{"compound": "a free-standing (001) film of 6 cation layers cut from tetragonal (P42/nmc) Hf0.5Zr0.5O2", "system": "indexed on a 3.6 × 3.6 × 5.2 Å cell, Hf and Zr in alternate planes, with 4 H2O taken up on each face per 26 Å² cell", "method": "r2SCAN+rVV10", "remark": "not checked against measurements; the film left that phase as it relaxed, and what it became depends on the search; some molecules are loosely bound and turn easily; sensitive to the arrangement of H; the k-mesh can miss a band edge", "IP (average of both sides) [eV]": 7.25, "depth of the conduction band minimum below the vacuum level, averaged over both faces [eV]": 2.59, "theoretical energy gap (counting any surface states) [eV]": 4.67}
{"compound": "isolated slab with 6 metal-atom layers built from bulk P42/nmc HfO₂ in the (001) orientation", "system": "indexed with a = 3.6 Å, b = 3.6 Å, c = 5.2 Å, clean slab biaxially strained by +1.5%", "method": "one-shot HSE06 on r2SCAN+rVV10 orbitals and geometries", "remark": "this method missed its lab check; it may have no barrier to the lower form; only metastable; the k-mesh can miss a band edge", "ionization energy from the bulk VBM averaged over both surfaces [eV]": 8.75}
{"compound": "freestanding (111)-oriented ZrO₂ thin film 6 cation layers thick, cut from the ferroelectric orthorhombic Pca2_1 phase", "system": "polar c axis, bare surfaces", "method": "one-shot HSE06 on r2SCAN+rVV10 orbitals and geometries", "remark": "this method missed its lab check; the k-mesh can miss a band edge", "depth of the bulk valence band maximum below the vacuum level of the positive polar face [eV]": 7.26, "ionization energy (IE) from the bulk VBM at the face with negative polarization charge [eV]": 9.10}